Simulation summary

Calculations on a substitutional Cl impurity at the Se site in orthorhombic CdZnSSe [Pmn21, #31] (site fraction 1/8) with r²SCAN yield an a-axis lattice constant of 4.090 Å, a unit-cell edge length b of 7.099 Å, a c of 6.716 Å, an avg. dopant–NN distance (4 neighbors) of 2.684 Å and a relative change in mean atomic volume of 1.642 %.
Calculations on trigonal WSiGe [P3212, #153] with MS0 yield an enthalpy of formation of 0.04 eV per atom.
With r²SCAN, we obtain for the (11-20) surface plane of rhombohedral Co2AgCu [R3m, #160] (3.9 Å thin film) a magnetization M of 0.96 μB per atom.
With HSE06, we obtain for the (10-11) surface of Sn2Se3 [R-3c] (8.7 Å film) a DOS near EF (about ±0.2 eV) of 0.366 states/eV per atom.
Calculations on the (11-20) surface plane of trigonal Ti2Co2NiSi4 [P-3m1, #164] (7.6 Å thin film) with PBEsol yield a workfunction of 4.47 eV.
With r²SCAN, we obtain for a substitutional Si impurity at the C site in hexagonal tungsten monocarbide (with 25% silicon) a DOS near EF (about ±0.4 eV) of 0.230 states/eV per atom.
Calculations on a 2D sheet of In3Ga3SSe5 with LDA yield a CBM depth below vacuum of 4.54 eV.
Calculations on Zr substituting for Hf (site 1 of 2) in Hf3Ti5N8 [R-3m] (16.7% Zr) with r²SCAN yield a DOS near EF (about ±0.4 eV) of 0.378 states/eV per atom.
Calculations on a neutral Br-site vacancy in TlI-type thallous bromide (Br-rich limit, 24-atom supercell) with vdW-DF-cx yield an E_form of 3.41 eV.
With r²SCAN, we obtain for a substitutional Pb impurity at the Si site (4-fold site) in orthorhombic La2Cu4ZnSi3 [C222, #21] (site fraction 1/9) an a-axis lattice constant of 5.934 Å, a unit-cell edge length b of 5.940 Å, a c of 10.04 Å, an avg. dopant–NN distance (4 neighbors) of 2.670 Å and a relative change in mean atomic volume of 2.645 %.
With r²SCAN, we obtain for the (10-10) surface of Zr6CuTe2 [P-62m] (6.6 Å film) a DOS near EF (about ±0.2 eV) of 1.347 states/eV per atom.
With PET-OMat-S (machine-learned potential), we obtain for a substitutional Hf impurity at the Sr site (16-fold site) in monoclinic Sr3Ag11 [C2/m, #12] (site fraction 1/6) an energy of substitution of 2.19 eV.
Calculations on the (111) surface plane of cubic ordered Mg2Si0.25Sn0.75 [Pm-3m, #221] (11.5 Å thin film) with PBEsol yield a surface energy per unit area of 0.54 J m-2.
With LDA, we obtain for a 2D sheet of monoclinic ZrSeTe [C2/m, #12] (2L) a workfunction of 5.29 eV.
Calculations on the (110) surface plane of tetragonal Hf5Zn [P4/mmm, #123] (8.9 Å thin film) with r²SCAN yield a workfunction of 4.07 eV.
Calculations on the (001) surface plane of monoclinic Ge2Si [P2/m, #10] (9.7 Å thick hydrogen-passivated film) with vdW-DF3-opt2 yield a calculated smallest direct gap of 0.802 eV.
With vdW-DF2, we obtain for neutral interstitial H in cubic ScPdCuSn [F-43m, #216] (32-atom supercell, elemental reference states) (remark: doubtful: it includes the strain energy of another functional's geometry) an E_form of 1.04 eV.
Calculations on orthorhombic Cs2PdTe2 [Immm, #71] with LDA yield an effective mass of electrons of 0.57 m₀.
With WC, we obtain for a substitutional Br impurity at the F site (2-fold site) in monoclinic SrYF5 [C2/c, #15] (site fraction 1/20) a calculated largest Eg near the Fermi energy of 5.929 eV and a calculated energy of the lowest unoccupied state relative to the highest occupied state of 5.929 eV.
With r²SCAN, we obtain for the (010) surface plane of orthorhombic AcBr2I [Cmcm, #63] (12.2 Å thin film) an ionisation energy of 6.78 eV.
With SCAN0, we obtain for a substitutional Au impurity at the Ag site in tetragonal AgHg2BSe4 [I-4, #82] (site fraction 1/4) a calculated largest Eg near the Fermi energy of 1.126 eV and a calculated energy of the lowest unoccupied state relative to the highest occupied state of 1.126 eV.
Calculations on Li substituting for Sc in wolframite-type ScNbO4 [P2/c] (1 in 8) with PBEsol yield an energy of substitution of 8.73 eV.
With HISS, we obtain for the (110) surface plane of tetragonal NbV4Pt5 [P4/mmm, #123] (7.6 Å thin film) a calculated band-gap energy of 0.00 eV.
With r²SCAN, we obtain for monoclinic In3Se2S2 [C2/m, #12] a DOS near EF (about ±0.2 eV) of 0.184 states/eV per atom.